Calculated properties

Crystal; Space group; Case; Functional; Remark; Result; measured
HgZnSeS; Cc, No. 9; uniaxial strain ∥ [010]: +1.2%; MACE-MPA-0 (machine-learned potential); -; "E_strained − E_unstrained 0.577 meV/atom; σ (uniaxial, tension positive) 0.616 GPa"; -
InAl2NP2; Imm2, No. 44; -; DFT-PBEsol; -; theoretical Eg^dir 0.837 eV; -
HfTiNiSi3; Amm2, No. 38; -; DFT-r2SCAN; -; minimum optical phonon frequency ω_min at the Γ point (imaginary modes negative) 105.0 cm-1; -
ZrAuAl; F-43m, No. 216; -; DFT-HSE06; -; theoretical VBM–CBM gap 0.87 eV; -
AgRhSe2; R3m, No. 160; -; DFT-HSE06; -; E_form -0.48 eV atom⁻¹; -
ordered In0.4Al0.6N; R-3m, No. 166; uniaxial strain ∥ [11-20]: +1%; DFT-r2SCAN; without LO-TO splitting; highest Γ-point phonon frequency 743 cm-1; -
Y2TiInN; P4/mmm, No. 123; -; PBEsol+DMFT; -; "highest long-lived on-site d-electron moment in the paramagnetic (PM) phase 0.785 μB; maximum instantaneous local moment of a d shell 1.655 μB; QP mass enhancement 2.277"; -
MgHf2Ir; Fm-3m, No. 225; -; DFT-r2SCAN; -; "density of states within about 0.2 eV of the Fermi energy 0.858 states/eV per atom; ⟨vF⟩ 2.698 10⁵ m/s; directionally averaged bare plasma frequency 3.423 eV; orientation-averaged ρλ product 12.69 10⁻¹⁶ Ω m²"; -
Ti6MoWCo4; I4/mmm, No. 139; -; EAM (force field); -; minimum optical phonon frequency ω_min at the Γ point (imaginary modes negative) 74.49 cm-1; -
ordered Mn2Ga0.5Al0.5; Cmmm, No. 65; -1.2% (001) biaxial strain; PET-OMat-S (machine-learned potential); -; minimum optical phonon frequency ω_min at the Γ point (imaginary modes negative) 210.4 cm-1; -
ordered Hg0.25Mg0.75Se; Amm2, No. 38; -; DFT-PBEsol; -; frequency of the highest optical mode at Γ in the computed cell 308.4 cm-1; -
MgAlSiN3; P21, No. 4; -; GW (G₀W₀@HSE06); -; theoretical VBM–CBM gap 6.47 eV; -
ordered AlP0.2Sb0.8; R3m, No. 160; -; vdW-DF2; -; "GH 28.77 GPa; E_Hill 71.05 GPa; elastic modulus C11 85.74 GPa; elastic modulus C12 26.15 GPa; elastic modulus C13 20.37 GPa; elastic modulus C33 96.58 GPa"; -
V3Fe5; R32, No. 155; with the lattice vectors of Mn3Fe5; DFT-r2SCAN; doubtful: two programs disagree under PBEsol; net magnetic moment μ 0.80 μB/atom; -
Ta2Nb2CN; P3m1, No. 156; -; AM05; -; mean atomic volume 13.5 Å³ per atom; -
MgGa2GeN4; I-4, No. 82; -; DFT (LDA); doubtful: it includes the strain energy of another functional's geometry; E_form -0.75 eV atom⁻¹; -
Cd4SnSe5; I4/mmm, No. 139; -; r2SCAN+SOC; -; mean atomic volume 23.8 Å³ per atom; -
AgAl4Si; P4/mmm; -; DFT-PBEsol; -; compression modulus 85 GPa; -
V4FeMo3; Fmmm, No. 69; -; DFT-HSE06; -; mean atomic volume 13.5 Å³ per atom; -
NbV2Ga3; C2/m; -; HISS; -; density of states within about 0.2 eV of the Fermi energy 0.399 states/eV per atom; -
pyrite-type GeN2; -; P = 15 GPa; DFT-r2SCAN; -; low-frequency dielectric constant 13.2; -
CaSnTe2; P4/mmm, No. 123; -; DFT-r2SCAN; -; me* 0.11 m_e; -
Pb2CdI6; P-31m, No. 162; -0.75% (0001) biaxial strain; r2SCAN+D3(BJ); without LO-TO splitting; highest Γ-point phonon frequency 122 cm-1; -
K2TiCl6; P-3m1, No. 164; -; DFT-r2SCAN; -; E_form -2.07 eV atom⁻¹; K2TiCl6 (Fm-3m): formation enthalpy -1747 kJ/mol